Calculated properties

crystal; case; functional; remark; ΔEf at -2% biaxial strain in the (001) plane, lowest-energy defect orientation, q = 0 [meV]
zincblende InP; defect pair of silicon replacing indium and a vacancy on the phosphorus sublattice (SiIn–VP), most stable geometry for each charge state; HSE06; it may have changed its form; -435